Computed values

MgCN2 (space group R-3m), Ga substituting for Mg, 25% Ga by r²SCAN -> calculated width of the largest electronic gap close to E_F 1.645 eV, calculated energy gap between occupied and unoccupied states 0.000 eV
orthorhombic magnesium aluminium oxide (MgAl₂O₄) (space group #63), Ta_Al, site fraction 1/12 by HSE -> calculated width of the largest electronic gap close to E_F 3.808 eV, calculated energy gap between occupied and unoccupied states 1.865 eV, total spin moment per cell 2 μB, maximum spin magnetic moment on a single atom 1.343 μB